compound  symmetry  case  functional  remark  surface formation energy [J/m2]
V₂AuS₄  Imm2  (110) face, d_slab = 9.2 Å  HSE06  doubtful: it includes the strain energy of another functional's geometry  0.83
CaScSe2  P4/nmm  (100) surface, 9.9 Å film  PET-MAD-S 1.6 (machine-learned potential)  -  0.87
CuInSTe  Cc  (010) face, d_slab = 8.2 Å  HSE03  doubtful: it includes the strain energy of another functional's geometry  0.34
Nb₃TiC₂Ge₂  P3m1  (11-20) face, d_slab = 4.7 Å  HSE12s  doubtful: it includes the strain energy of another functional's geometry  2.39
ordered TiGe₀.₅Si₁.₅  Pmm2  (110) face, d_slab = 6.7 Å  r²SCAN  -  1.40
ZrTaSi  P4/nmm  (100) surface, 5.7 Å film  optB88-vdW  doubtful: it includes the strain energy of another functional's geometry  2.53
Mg2PtSn  P4/mmm  (110) surface, 4.4 Å film  PBEsol  -  0.92
Sc₆Cu₅Zn  Cmmm  (010) face, d_slab = 20.5 Å  r²SCAN  -  1.39